the gas-phase reaction Sc(dmap)3 → Sc(dmap)2 + dmap (dmap: 1-dimethylamino-2-propoxo) was studied in PBE0-D3(BJ), where its R(Sc-O_LG) in the reactant, LG = leaving group equals 1.968 Å, its R(Sc-N_LG) in the reactant, LG = leaving group equals 2.598 Å, its cumulative Wiberg-Mayer bond order of the leaving ligand to the remaining fragment equals 0.89, its Bader charge of the leaving ligand in the reactant equals -0.71 e and its D_e to unrelaxed fragments equals 564 kJ/mol.

Within PBE0-D3(BJ), the gas-phase reaction ScCp2(OH) → ScCp2 + OH is found to have a R(Sc-O_LG) in the reactant, LG = leaving group of 1.914 Å, a cumulative Wiberg-Mayer bond order of the leaving ligand to the remaining fragment of 0.91, a k_rel (relaxed force constant) of the bond undergoing dissociation of 253 N/m, a Bader charge of the leaving ligand in the reactant of -0.70 e and a D_e to unrelaxed fragments of 505 kJ/mol.